DFT results

When the (0 1 0) facet of ordered Mg₀.₂Zn₀.₈Se₀.₈Te₀.₂ [Cm, #8] (4.1 Å thin film) is calculated with HISS, the computed lowest direct bandgap is 3.840 eV. When the (110) surface of Fr2TlAlF6 [Fm-3m] (9.6 Å film) is calculated with DFT-HSE06, the computed lowest direct bandgap is 5.450 eV. We ran HSEsol on the (110) surface of YScN2 [I41/amd] (13.3 Å film) and found that its computed lowest direct bandgap is 1.623 eV. When the (11-20) surface of MgCdSTe [R3m] (8.6 Å film) is calculated with DFT-HSE06, the computed lowest direct bandgap is 2.526 eV. We ran HISS on the (1 1 0) facet of Tl₂Pb₂Se₃ [C2/m, #12] (8.2 Å thin film) and found that its computed lowest direct bandgap is 2.207 eV. When the (11-20) surface of MgZn4S3Te2 [R3m] (6.0 Å film) is calculated with DFT-r2SCAN, the computed lowest direct bandgap is 2.725 eV. When the (1 0 0) facet of β-potassium borohydride (4.6 Å thin film) is calculated with DFT-HSE06, the computed lowest direct bandgap is 6.600 eV. When the (112̄0) facet of ordered Ba₀.₅Sr₀.₅Se₀.₅Te₀.₅ [R3m, #160] (9.3 Å thin film) is calculated with WC, the computed lowest direct bandgap is 1.932 eV.